When Ba2SnBi2 (Immm) is calculated with r2SCAN+rVV10, the energy width of the hyperbolic regime is 0.00 eV, the metric chroma (C*) is 2, the L* is 75.5, the a* (CIE 1976 L*a*b*) is 1, the yellowness (b*) is -1 and the smallest principal plasma frequency ħω_p is 1.74 eV.
We ran Boltzmann equation in r2SCAN+U, with V's mass set to 31 on orthorhombic CrVO4 (Cmcm) (temperature: 300, grain: 50, mass of: V, mass: 31.0) (remark: without scattering by spins) and found that its b-axis κL at 300 K (r2SCAN+U, phonon BTE, one element's mass altered) is 27.07 W m⁻¹ K⁻¹, its lattice thermal conductivity along the c axis at 300 K (BTE, r2SCAN+U, one element's mass altered) is 30.88 W m⁻¹ K⁻¹ and its average lattice thermal conductivity for a grain size of 50 nm at 300 K (BTE, r2SCAN+U, atomic mass of one element changed) is 12.53 W m⁻¹ K⁻¹.